Calculated properties

SrFeRuO6 (P312)
functional: DFT (r2SCAN)
polycrystalline shear wave velocity: 3.150 km/s
ΘD (elastic): 444.3 K

AuSn (No. 123), (110) surface, film 9.7 angstroms in thickness
functional: WC
remark: doubtful: it includes the strain energy of another functional's geometry
surface energy γ: 0.49 J/m²

MgHg4Te5 (Cm), In substituting for Hg (site 3 of 4), 1 in 12
functional: GAM
computed gap between the highest occupied and lowest unoccupied levels: 0.000 eV

Al2LaSi2 (No. 164), neutral vacancy on the La sublattice, 45-atom supercell
functional: DFT (PBEsol)
average DOS within approximately ±0.4 eV of the Fermi level: 0.306 states/eV per atom

CuGaO4Si (No. 24), Al at the Si position, site fraction 1/4
functional: DFT (r2SCAN)
a: 7.052 Å
b-axis length: 6.515 Å
lattice parameter c: 6.904 Å
average distance from the impurity site to the 4 nearest atoms: 1.767 Å
ΔV_atom/V_atom: 0.800 %

ordered PbS0.6Se0.4 (No. 69), Te at the S position (site 1 of 2), site fraction 1/9
functional: DSH+SOC
computed largest Eg near the Fermi energy: 0.208 eV
computed gap between the highest occupied and lowest unoccupied levels: 0.208 eV

AlGaHgS3Se (No. 1)
functional: DSH
computed largest Eg near the Fermi energy: 3.075 eV
computed gap between the highest occupied and lowest unoccupied levels: 3.075 eV

AgInScY (No. 216), neutral vacancy on the Ag sublattice, 32-atom supercell
functional: DFT (r2SCAN)
average DOS within approximately ±0.4 eV of the Fermi level: 0.738 states/eV per atom